Simulation summary

crystal  symmetry  case  method  remark  result
pyrite-type copper disulfide  -  -1% uniaxial strain along [111]  r2SCAN  -  N(E) within ~0.4 eV of E$_{F}$ 0.497 states/eV per atom; strain-induced change in total energy 0.708 meV atom⁻¹; σ (uniaxial, tension positive) -1.289 GPa
Nb$_{5}$N$_{6}$  P6$_{3}$/mcm  -1.5% biaxial strain in the (0001) plane  PBEsol  -  N(E) within ~0.4 eV of E$_{F}$ 0.310 states/eV per atom; strain-induced change in total energy 9.689 meV atom⁻¹; mean biaxial stress (tension positive) -9.556 GPa
Ta$_{2}$W$_{2}$S$_{5}$Se$_{3}$  Cm  +4.5% biaxial strain in the (100) plane, other dimensions held  PBE+D3(BJ)  -  N(E) within ~0.4 eV of E$_{F}$ 0.392 states/eV per atom; strain-induced change in total energy 55.22 meV atom⁻¹; mean biaxial stress (tension positive) 9.701 GPa
Hf$_{3}$W$_{3}$C$_{5}$  Cm  -  r2SCAN+SOC  -  N(E) within ~0.4 eV of E$_{F}$ 0.348 states/eV per atom
CdSn$_{3}$Cu$_{2}$O$_{6}$  P4mm  -  PBE+D3(BJ)  doubtful: the average over energy may be far from the value at the Fermi level itself, and can even change the other way  N(E) within ~0.4 eV of E$_{F}$ 0.260 states/eV per atom; near-E$_{F}$ spin polarization -2.96 %
RuCo$_{3}$Si$_{8}$  C2/m  at 4.5 GPa  PBE  -  N(E) within ~0.4 eV of E$_{F}$ 0.409 states/eV per atom
TiHf$_{2}$NbO$_{8}$  Pmmm  -1.2% biaxial strain in the (100) plane  SCAN  doubtful  N(E) within ~0.4 eV of E$_{F}$ 0.248 states/eV per atom; near-E$_{F}$ spin polarization 40.02 %
Co$_{3}$NiSi$_{8}$  Pm-3m  -  r2SCAN  -  N(E) within ~0.4 eV of E$_{F}$ 0.277 states/eV per atom
MgCdW2O6  Pmn21  -3.6% biaxial strain in the (010) plane  PBE  doubtful: the average over energy may be far from the value at the Fermi level itself, and can even change the other way  N(E) within ~0.4 eV of E$_{F}$ 0.358 states/eV per atom
NiCo2Te4  Fd-3m  -  LDA  -  N(E) within ~0.4 eV of E$_{F}$ 0.439 states/eV per atom; isotropic shear modulus μ (Hill approximation) 44.33 GPa; Hill Young's modulus E$_{H}$ 116.7 GPa; C11 171.4 GPa; C12 73.57 GPa; C44 41.50 GPa
MnFe2Pd4Co5  Pmm2  -  TPSS  -  N(E) within ~0.4 eV of E$_{F}$ 0.875 states/eV per atom; near-E$_{F}$ spin polarization -49.58 %; max. atomic spin moment m$_{s}$ 3.592 μB
IrPtCo$_{2}$Cu$_{2}$  P3m1  +1.5% uniaxial strain along [0001], other dimensions held  LDA  -  N(E) within ~0.4 eV of E$_{F}$ 1.052 states/eV per atom; near-E$_{F}$ spin polarization -43.03 %; max. atomic spin moment m$_{s}$ 1.701 μB
MoSTe  P3m1  -0.5% biaxial strain in the (0001) plane  PBE+D3(BJ)  -  N(E) within ~0.4 eV of E$_{F}$ 0.119 states/eV per atom; strain-induced change in total energy 0.777 meV atom⁻¹; mean biaxial stress (tension positive) -1.073 GPa
NaLaPt$_{10}$  P6/mmm  -  SCAN  -  N(E) within ~0.4 eV of E$_{F}$ 0.596 states/eV per atom
NbCo$_{4}$Ni$_{3}$Si$_{4}$  Pm  -  PBEsol  -  N(E) within ~0.4 eV of E$_{F}$ 0.773 states/eV per atom
MnFe$_{2}$CoNi$_{8}$  P4/mmm  -  PBEsol  -  N(E) within ~0.4 eV of E$_{F}$ 0.932 states/eV per atom; near-E$_{F}$ spin polarization -37.28 %; max. atomic spin moment m$_{s}$ 3.111 μB